At the DFT-r2SCAN level, Sc₄AlSeS₂ in P2/m shows a cell parameter a of 6.668 angstrom, a b of 3.674 angstrom, a length of lattice vector c of 6.696 angstrom, a calculated density of 3.730 g/cm^3, a mean nearest-neighbour (NN) spacing of 2.646 angstrom and an average distance from Al to its 6 nearest neighbors of 2.739 angstrom.

At the DFT-PBEsol level, MgY₂Ni₉ in C2/m shows a cell parameter a of 8.393 angstrom, a b of 4.846 angstrom and a length of lattice vector c of 8.433 angstrom.

At the DFT-r2SCAN level, SrCa₂LaIr in P2/m shows a cell parameter a of 5.518 angstrom, a b of 5.791 angstrom and a length of lattice vector c of 5.795 angstrom.

At the r²SCAN+D3(BJ) level, Ge3As2P in C2/m shows a cell parameter a of 15.78 angstrom, a b of 3.728 angstrom, a length of lattice vector c of 9.504 angstrom, a calculated density of 4.862 g/cm^3, a mean nearest-neighbour (NN) spacing of 2.393 angstrom and a lattice angle β of the conventional cell of 103.1 deg.

According to DFT-r2SCAN, Se substituting for S in La8P3NS3 in R-3m (1 in 6) has a cell parameter a of 8.412 angstrom, a length of lattice vector c of 20.37 angstrom, a doped-site bond distance d_avg, averaged over the 6 nearest neighbours of 3.037 angstrom and a ΔV/V (per-atom volumes) of 0.836 %.

At the DFT-PBEsol level, CsCdAs in P4/nmm shows a cell parameter a of 4.608 angstrom, a length of lattice vector c of 8.658 angstrom, a calculated density of 5.785 g/cm^3, a mean nearest-neighbour (NN) spacing of 3.052 angstrom and an average distance from Cd to its 4 nearest neighbors of 2.798 angstrom.

At the DFT-r2SCAN level, Pb substituting for Ga (site 2 of 2) in InGaAs2 in I-42m (25% Pb) shows a cell parameter a of 6.017 angstrom, a length of lattice vector c of 23.82 angstrom, a doped-site bond distance d_avg, averaged over the 4 nearest neighbours of 2.787 angstrom and a ΔV/V (per-atom volumes) of 5.670 %.

At the DFT-r2SCAN level, Cd substituting for Al in TiMnFeAl in F-43m (1 in 8) (remark: doubtful) shows a cell parameter a of 6.072 angstrom, a doped-site bond distance d_avg, averaged over the 8 nearest neighbours of 2.691 angstrom and a ΔV/V (per-atom volumes) of 1.777 %.